Simulation summary

| Compound | Space group | Case | Method | Result |
|---|---|---|---|---|
| Fe2Co2PtNi | P6mm | 1 + 1 superlattice | LDA | density of electronic states g(E) within roughly 0.4 eV on either side of the Fermi level 1.216 states/eV per atom; spin polarisation in the vicinity of the Fermi level -15.85 %; largest atomic spin magnetic moment 1.893 μB; orbital magnetic moment of the most magnetic element 0.037 μB |
| tetragonal FeNi2W | No. 123 | - | GGA-PBEsol | density of electronic states g(E) within roughly 0.4 eV on either side of the Fermi level 0.762 states/eV per atom |
| CrRu5 | P4/mmm | - | GGA-PBEsol | density of electronic states g(E) within roughly 0.4 eV on either side of the Fermi level 1.163 states/eV per atom |
| orthorhombic Ti2Cu5Ni5 | No. 51 | 2 + 2 superlattice | BEEF-vdW | density of electronic states g(E) within roughly 0.4 eV on either side of the Fermi level 0.599 states/eV per atom |
| cubic Sc3ZnN | No. 221 | - | rSCAN | density of electronic states g(E) within roughly 0.4 eV on either side of the Fermi level 0.701 states/eV per atom |
| orthorhombic WRu3Al2 | No. 65 | - | LAK | density of electronic states g(E) within roughly 0.4 eV on either side of the Fermi level 0.213 states/eV per atom |
| hcp tantalum | No. 194 | - | LDA | density of electronic states g(E) within roughly 0.4 eV on either side of the Fermi level 1.232 states/eV per atom |
| tetragonal CoPt2 | No. 139 | - | MS-B86bl | density of electronic states g(E) within roughly 0.4 eV on either side of the Fermi level 0.854 states/eV per atom; spin polarisation in the vicinity of the Fermi level -15.17 %; largest atomic spin magnetic moment 2.128 μB |